Calculated properties

- Ti5AlSn3 [No. 193]: r2SCAN total magnetic moment per atom 0.00 μB/atom
- CaMoSbO6 [C2/c]: r2SCAN+U mean Bader basin volume V_Bader of Ca 12.6 Å³, mean Bader basin volume V_Bader of Mo 9.5 Å³, mean Bader basin volume V_Bader of Sb 9.1 Å³, mean Bader basin volume V_Bader of O 14.8 Å³
- cobalt dioxide (CoO2) [No. 58]: r2SCAN+U R at λ = 450 nm 36 %, R at λ = 550 nm 29 %, R at λ = 633 nm 33 %, R at λ = 650 nm 34 %
- WCrAl2 [No. 216]: r2SCAN average volume per atom 13.7 Å3/atom